r²SCAN gives substitutional indium (In_Si) near the interface in an amorphous SiO2-on-InGaZnO4 stack, both layers amorphous (within a-SiO2, 0.3 Å beyond interface 2, first shell of 4 O) (remark: one site in one model; shallow levels aren't counted) a stable charge state at the VBM of amorphous InGaZnO4 of 0.00 e and a stable charge state at the CBM of amorphous InGaZnO4 of -1 e.
r²SCAN gives a regular Ge-Ge bond with added H and OH near the interface of GeO2 on Ge(001) (distance from interface 1 into the Ge: 1.1 Å) (remark: one site in one model; this method missed its lab check) a Ge–H interatomic distance, q = 0 of 1.532 Å, a harmonic Ge-H stretch wavenumber, charge state 0 of 2126 1/cm, a Ge-H stretching-mode wavenumber including anharmonicity, charge state 0 of 2067 1/cm, a harmonic vibrational frequency of the Ge-D stretch, charge 0 of 1514 1/cm and an anharmonic fundamental Ge–²H stretch wavenumber, charge state 0 of 1484 1/cm.
PBEsol gives the band of the bend of OH bonded to Si (mixed with the Si-O stretch of OH bonded to Si; the higher in wavenumber of 2 such; 2 modes per cell) at the reacting site after the step Hf-O-H* + HfCl4 → Hf-O-HfCl3* + HCl (earlier: HfCl4 binds at O-H and loses Cl as HCl, then H2O replaces the grafted group's Cl with OH, releasing HCl (three times)) on alpha-cristobalite SiO2 (101) surface carrying 4.9 × 10¹⁴ single silanols/cm² (in-plane cell area of 1.6 nm²) (remark: such values missed their lab check in r2SCAN+rVV10; the product may have lower forms) an intensity-weighted mean harmonic frequency of 926 1/cm.
HSE06 gives W at an interstitial site in alpha-alumina (space group R-3c) (total magnetic moment 0 μB for q = 0 and 1 μB for q = -1) (remark: one charge is never the lowest (negative U)) a (0/−1) charge transition level above the VBM of 7.38 eV and a (0/−1) charge transition level below the CBM of 0.73 eV.
RPBE on r2SCAN geometries predicts that Be on Ni's site in Ni2Si (space group Pnma) (the lowest of the inequivalent sites) (remark: not checked against measurements) has a solution energy of Be relative to bulk Be and bulk Ni of 0.81 eV.
HSE06 + one-dimensional multiphonon theory predicts that Al replacing Si adjacent to a N vacancy in beta-silicon nitride (nitrogen site having 3 silicon neighbours, mean distance 1.73 Å, excess of spin-up over spin-down worth 0 μB at charge 0 and 1 μB at charge -1) (remark: from an extrapolated curve; such values missed their lab check badly, and real capture can be far faster) has an electron-capture cross section of the 0 charge state at room temperature, direct multiphonon process of 3.8e-18 cm², an electron-capture cross section of the 0 charge state at 150 K, direct multiphonon process of 1.8e-18 cm², an electron-capture cross section of the 0 charge state at 450 K, direct multiphonon process of 8.3e-18 cm², an electron trapping coefficient at room temperature via direct multiphonon emission, trap charge state 0 prior to capture of 5.3e-11 cm³/s and an E_a of the electron capture cross section around 300 K, defect initially in charge state 0 of 0.04 eV.
ωB97M-V//ωB97X-D3(BJ) gives the gas-phase dissociation Fe(C2Me2)(CO)4⁻ (in loosely held pieces) → Fe(C2Me2)(CO)3⁻ + CO (C2Me2: 2-butyne) (remark: not checked against measurements; the double hybrid and the other functionals disagree) a ΔE_diss(0 K) of 0.30 eV.
LAK on r2SCAN geometries predicts that a Zn atom (bonded to 4 O; 3.00 Å from the defect) at interstitial H (charge -1; as H on metal; nearest metals Zn at 1.6 Å, Zn at 1.7 Å, In at 3.0 Å, Zn at 3.0 Å and In at 3.1 Å) in amorphous InZnO_x (In/Zn = 1/3) (remark: such values missed their lab check; a learned potential made the glass; the structure isn't a minimum in HSE06; usually not the lowest form at this charge) has a nuclear quadrupole coupling constant C_Q of ⁶⁷Zn of 20.6 MHz.